DFT results

With r2SCAN, we obtain for PbBi$_{2}$ThSi$_{3}$O$_{12}$ (space group P2$_{1}$3, #198) a rigidity modulus of 48 GPa and a Young's modulus of 115 GPa.
Calculations on ZrNbB4 (space group P6/mmm) with phonons alone in r²SCAN, at 300 K yield an electron MFP at 300 K from r²SCAN of 14.9 nm.
Calculations on the CrVO$_{2}$(OH)$_{2}$(101) surface (space group Pmn2$_{1}$, #31) with r²SCAN+rVV10 yield a specific surface energy of 1.39 J m-2.
Calculations on the zinc diarsenide(103) surface (space group P4$_{1}$2$_{1}$2, #92) with r²SCAN+rVV10 (remark: perhaps lowered by a distortion) yield a specific surface energy of 0.75 J m-2.
Calculations on the (310) surface of Ta4N5 (space group I4/m) with r2SCAN yield a work function φ of 3.14 eV.
Calculations on NaB$_{12}$N$_{12}$(N$_{3}$) (space group Amm2, #38) with r²SCAN+rVV10 yield an E$_{form}$ of -1.19 eV per atom.
With r²SCAN, from the Fermi surface, we obtain for Sr4La5C18 (space group P4/mmm) a mean intraband plasma frequency of 3.60 eV.
Calculations on the Pb$_{2}$FeOsO$_{6}$(10$\bar{1}$1) surface (space group R3, #146) with r2SCAN (remark: may be polar) yield a specific surface energy of 0.78 J m-2.
Calculations on NaHgCdInTe$_{4}$ (space group I$\bar{4}$, #82) (temperature: 600, bands: hse06, carriers: holes, doping: 19) with AMSET without the carriers' screening of phonons (r²SCAN's bands fitted to HSE06's, with spin-orbit coupling) yield an AMSET-calculated hole mobility μ$_{h}$ at 600 K of 11 cm²/Vs, a second-best-axis μ$_{p}$ at 600 K computed with AMSET of 10 cm²/Vs, a fraction of hole scattering due to polar phonons in the pure crystal at 600 K of 97 %, a polar optical phonon scattering rate of holes in the pure crystal at 600 K of 213.2 per ps, a hole drift mobility μ computed using AMSET at a carrier density of 10¹⁹ cm⁻³ and 600 K of 10 cm²/Vs and an AMSET electrical conductivity at 600 K for a hole concentration of 10¹⁹ cm⁻³ of 16 S/cm.
With r2SCAN, we obtain for the (0001) surface of In7GaSe8 (space group P63mc) a specific surface energy of 0.03 J m-2.
Calculations on LiNbO3-type ZnTiO3 (space group R3c) with HSE06 yield a cell volume per atom of 10.2 A^3/atom.
Calculations on ZnNiO$_{2}$ (space group P4/mmm, #123) (temperature: 300, grain: 20, mass of: Zn, mass: 58.7) with Boltzmann equation in r²SCAN+U, with Zn's mass set to 58.7 (remark: without scattering by spins) yield an orientation-averaged phonon thermal conductivity at 300 K from the Boltzmann transport equation using r²SCAN+U and a modified mass for one element of 20.77 W/mK, a κ$_{L}$ along the highest-κ$_{L}$ direction with one element's mass modified (BTE, r²SCAN+U, 300 K) of 21.38 W/mK, a κ$_{lat}$ along the lowest-conductivity axis (T = 300 K, BTE, r²SCAN+U, mass of one atomic species changed) of 19.54 W/mK, a max/min anisotropy of κ$_{lat}$ at 300 K from the r2SCAN+U phonon BTE with mass substitution on one element of 1.09, an isotopically pure κ$_{lat}$ at 300 K (orientational average, phonon BTE, r²SCAN+U, mass substitution on one element) of 21.17 W/mK and an a-axis lattice thermal conductivity at 300 K (BTE, r2SCAN+U, atomic mass of one element modified) of 21.38 W/mK.